Calculated properties

a single Cl adatom on Pd(100) / RPBE (remark: the same calculation in r2SCAN+rVV10 missed its lab check on barriers; the slab's magnetism may be an artefact) / surface migration energy by the hopping mechanism, easiest direction: 0.064 eV
one Fe atom adsorbed on a monolayer of h-BN / PBEsol (remark: the same calculation in r2SCAN+rVV10 missed its lab check on barriers) / surface migration energy by the hopping mechanism, easiest direction: 0.087 eV
a single S adatom on monolayer 1T-PtS2 / rev-vdW-DF2 (remark: the same calculation in r2SCAN+rVV10 missed its lab check on barriers) / surface migration energy by the hopping mechanism, easiest direction: 1.287 eV
Ga/MgO(100) (single adatom, bare surface) / HSE06//r²SCAN+rVV10 (remark: the same calculation in r2SCAN+rVV10 missed its lab check on barriers) / surface migration energy by the hopping mechanism, easiest direction: 0.110 eV
a single Ni adatom on bare α-Al2O3(0001) / rev-vdW-DF2 (remark: the same calculation in r2SCAN+rVV10 missed its lab check on barriers; relaxed in another spin state, of nearly the same energy; functionals disagree on its spin) / surface migration energy by the hopping mechanism, easiest direction: 0.393 eV
a single S adatom on Au(100) / PBEsol (remark: the same calculation in r2SCAN+rVV10 missed its lab check on barriers) / surface migration energy by the hopping mechanism, easiest direction: 0.510 eV
single Ru adatom on a pseudomorphic monolayer Ru film on Pt(111) / r²SCAN+rVV10 (remark: not checked against measurements; the slab's magnetism may be an artefact; the added element's arrangement is assumed) / surface migration energy by the hopping mechanism, easiest direction: 0.515 eV / surface exchange barrier: 1.118 eV
single nickel adatom on ruthenium (0001) subjected to 1.5% in-plane biaxial compression / PBEsol (remark: not checked against measurements) / surface migration energy by the hopping mechanism, easiest direction: 0.233 eV
a single Zn adatom on monolayer WSe2 / r²SCAN+rVV10 (remark: this method missed its lab check on barriers) / surface migration energy by the hopping mechanism, easiest direction: 0.021 eV
a single N adatom on W(100) / r²SCAN+rVV10 (remark: this method missed its lab check on barriers; probably depends on the cell's size; the slab's magnetism may be an artefact) / surface migration energy by the hopping mechanism, easiest direction: 0.774 eV
single hafnium adatom on the (111) surface of TiN with a full monolayer of oxygen where the next nitrogen layer would be / rev-vdW-DF2 (remark: the same calculation in r2SCAN+rVV10 missed its lab check on barriers; an idealized termination) / surface migration energy by the hopping mechanism, easiest direction: 1.163 eV
a single Cu adatom on Ag(111) under 1.5% of biaxial compression / RPBE (remark: not checked against measurements) / surface migration energy by the hopping mechanism, easiest direction: 0.068 eV